DFT results

formula & space group & theory & D(E) averaged from about 0.2 eV below to about 0.2 eV above EF [states/eV per atom] \\
\hline
RuPt5Pd4 & P4/mmm & vdW-DF & 1.604 \\